Simulation summary

## molybdenum in Im-3m, O_i, most favorable position, O 6-fold coordinated by Mo
DFT-r2SCAN results
shortest O-Mo interatomic distance: 1.95 Å
distance between the O atom and the closest Mo site of the perfect lattice: 1.58 Å